First-principles data

r2SCAN+SOC run on In₂SiSeS₂ [C2/m] finished: valence spin splitting = 0.00 meV, valence spin splitting coefficient α = 0.00 eV Å, conduction spin splitting = 0.00 meV, conduction spin splitting coefficient α = 0.00 eV Å